Computed values

Cu1 Gd1 Ra1 Te3 (No. 63) was studied in r2SCAN+rVV10, where its principal component of the electric field gradient at the copper site equals -0.67 ×10²¹ V/m², its EFG asymmetry parameter η at the Cu site equals 0.39, its magnitude of CQ(Cu) equals 3.57 MHz and its highest Cu NQR frequency equals 1.83 MHz.

Ac1 Cs1 F6 Ni1 (No. 74) was studied in r2SCAN+U, where its principal component of the electric field gradient at the cesium site equals 7.51 ×10²¹ V/m², its EFG asymmetry parameter η at the Cs site equals 0.13, its magnitude of CQ(Cs) equals 0.622 MHz, its highest Cs NQR frequency equals 0.133 MHz, its principal component of the electric field gradient at the nickel site equals 4.08 ×10²¹ V/m² and its EFG asymmetry parameter η at the Ni site equals 0.01.

Ag1 Ga1 Sr1 (No. 12) was studied in r2SCAN, where its principal component of the electric field gradient at the strontium site equals 1.64 ×10²¹ V/m², its EFG asymmetry parameter η at the Sr site equals 0.21, its magnitude of CQ(Sr) equals 12.1 MHz, its highest Sr NQR frequency equals 2.01 MHz, its principal component of the electric field gradient at the silver site equals -8.26 ×10²¹ V/m² and its EFG asymmetry parameter η at the Ag site equals 0.46.

Within r2SCAN, Co1 Mo1 Ta1 (No. 46) is found to have a principal component of the electric field gradient at the tantalum site of -8.99 ×10²¹ V/m², an EFG asymmetry parameter η at the Ta site of 0.90, a magnitude of CQ(Ta) of 689 MHz, a highest Ta NQR frequency of 135 MHz, a principal component of the electric field gradient at the molybdenum site of -2.02 ×10²¹ V/m² and an EFG asymmetry parameter η at the Mo site of 0.72.

Within r2SCAN, B2 C1 Pt2 Y1 (No. 139) is found to have a principal component of the electric field gradient at the carbon site of -2.90 ×10²¹ V/m² and an EFG asymmetry parameter η at the C site of 0.00.

MoSi2-type FeAl2 was studied in r2SCAN, where its principal component of the electric field gradient at the iron site equals -3.11 ×10²¹ V/m², its EFG asymmetry parameter η at the Fe site equals 0.04, its principal component of the electric field gradient at the aluminum site equals -0.55 ×10²¹ V/m², its EFG asymmetry parameter η at the Al site equals 0.13, its magnitude of CQ(Al) equals 1.93 MHz and its highest Al NQR frequency equals 0.579 MHz.

Within r2SCAN+rVV10, C10H8Br2Cl2CuN2 (No. 14) is found to have a principal component of the electric field gradient at the chlorine site of 36.0 ×10²¹ V/m², an EFG asymmetry parameter η at the Cl site of 0.10, a magnitude of CQ(Cl) of 71.1 MHz and a highest Cl NQR frequency of 35.6 MHz.

C3HClS3 (P21/c) was studied in r2SCAN+rVV10, where its principal component of the electric field gradient at the hydrogen site equals 2.85 ×10²¹ V/m², its EFG asymmetry parameter η at the H site equals 0.07, its magnitude of CQ(H) equals 0.197 MHz, its highest H NQR frequency equals 0.151 MHz, its principal component of the electric field gradient at the chlorine site equals 37.9 ×10²¹ V/m² and its EFG asymmetry parameter η at the Cl site equals 0.07.